Simulation summary

IrSi (Pnma), MnP-type structure, axes b < a < c, in tension along [010], other stresses relaxed | r²SCAN (remark: past the first instability in r2SCAN) | interatomic distance of the most elongated Ir-Si neighbor pair at 17.5% strain in tension 2.676 Å | interatomic distance of the most elongated Ir-Si neighbor pair at 20% strain in tension 2.702 Å | interatomic distance of the most elongated Ir-Si neighbor pair at 22.5% strain in tension 2.730 Å | interatomic distance of the most elongated Ir-Si neighbor pair at 25% strain in tension 2.761 Å | interatomic distance of the most elongated Ir-Si neighbor pair at 26.1% strain in tension 2.778 Å | interatomic distance of the most elongated Ir-Si neighbor pair at 27.5% strain in tension 2.801 Å